Computed values

IrCo (space group Pm-3m) (on the lattice of IrAl) was studied in DFT (r2SCAN), where its mean distance to the nearest neighbour equals 2.592 Å and its mean distance from the Co site to its 8 nearest neighbours equals 2.592 Å.
Mn5CoSn6 (space group Immm, No. 71) was studied in HSE12s (remark: doubtful), where its volume equals 23 Å³/atom.
Within optPBE-vdW, Mg2ScO4 (space group I4/mmm, No. 139) is found to have a volume of 13 Å³/atom.
Ca7Bi3O2 (space group I4/mmm) was studied in HISS, where its volume equals 25 Å³/atom.
Within DFT (r2SCAN), cobalt digermanide (space group P42/mnm, No. 136) (+3% (001) biaxial strain) is found to have a density of states within about 0.2 eV of the Fermi level of 0.547 states/eV per atom, an energy relative to the unstrained cell of 17.62 meV/atom and a mean in-plane stress, positive in tension of 5.579 GPa.
Within HSE06+BSE, CdZn4O5 (space group I4/mmm, No. 139) (+2% (001) biaxial strain) is found to have a refractive index at 589 nm with excitons of 2.372.
MnP-type nickel germanide (-1% (001) biaxial strain) was studied in DFT (PBEsol), where its density of states within about 0.2 eV of the Fermi level equals 0.286 states/eV per atom and its mean in-plane stress, positive in tension equals -2.677 GPa.
Within WC, MgHg2SeTe2 (space group Immm, No. 71) (cell parameters taken from MgCd2SeTe2) is found to have a density of states within about 0.2 eV of the Fermi level of 0.397 states/eV per atom.